Computed values

Q: What does r²SCAN+D3(BJ)-ATM give for a neutral interstitial H atom (H_{i}) in Mg1 Sn9 Y2 [P4/mmm] (24 atoms per supercell)?
A: The mean density of states in a window of roughly ±0.4 eV centred on EF is 0.437 states/eV per atom.

Q: What does SCAN+rVV10 give for CaMg2MnSe4 [Fmmm]?
A: The highest spin moment of any atom is 4.402 Bohr magnetons.

Task: estimate the PET-MAD-S 1.6 (machine-learned potential) result for a neutral In-on-Zr antisite in Zr4InGe [P4/mcc] (24-atom cell, from the pure elements).
Answer: E_f 0.86 eV

Task: estimate the HSEsol result for the Cu5 Ge1 Pt2(100) surface [Pbam] (7.9 Å thick film).
Answer: calculated band gap Eg 0.00 eV

Q: What does r²SCAN+rVV10 give for the Ir1 O6 Po1 Rb1(11-20) surface [P312] (5.5 Å thick film)?
A: The highest spin moment of any atom is 0.438 Bohr magnetons.

Task: estimate the r²SCAN+rVV10 result for the (0001) surface of MgMn2F6 [R-3] (10.1 Å film).
Answer: surface formation energy 0.19 J/m²

Task: estimate the PBEsol+D3(BJ) result for Ca3PClBr2 [P4/mmm].
Answer: C44 19.08 GPa, Voigt-Reuss-Hill Poisson ratio ν_VRH 0.231, longitudinal wave speed cL in a polycrystal 5.138 km/s, polycrystalline transverse sound velocity 3.039 km/s and Debye temperature from elastic constants 337.1 K

Task: estimate the SevenNet-0 (machine-learned potential) result for the Al1 Cu3 Ni4(100) surface [I4/mmm] (5.4 Å thick film).
Answer: surface formation energy 1.77 J/m²

Q: What does DFT-PBEsol give for Al3 Au2 Cu1 Hf3 [P-62m]?
A: The V/N is 17.3 Å³ per atom.

Task: estimate the DFT-HSE06 result for the Br1 Eu2 P1(11-20) surface [R-3m] (8.4 Å thick film) (remark: doubtful).
Answer: calculated band gap Eg 0.92 eV

Q: What does SevenNet-l3i5 (machine-learned potential) give for a neutral interstitial Ar atom (Ar_{i}) in O9 Sr2 Ta5 [P4/mmm] (relative to the pure elements, supercell of 32 atoms)?
A: The E_f is 1.79 eV.

Q: What does DFT-PBEsol give for the Cu1 Ta5(110) surface [C2/m] (6.4 Å thick film)?
A: The vacuum work function is 4.14 eV.